Computed values

Hf₃BN₂ (0 1 0) surface (Cmcm), slab: large by RPBE => H adsorption energy (RPBE) -0.186 eV
orthorhombic platinum silicide (1 0 1) surface (Pnma), slab: large by RPBE => H adsorption energy (RPBE) -0.34 eV
La₃Pd₄P₄ (Immm) by RPBE (remark: −0.43 eV on another face) => H adsorption energy (RPBE) -0.642 eV
Ti3CrPt12 (P4/mmm), (114) surface by RPBE => H adsorption energy (RPBE) -0.44 eV, S adsorption energy (RPBE) -1.624 eV, RPBE adsorption energy difference E_ads(H) − E_ads(S) 1.19 eV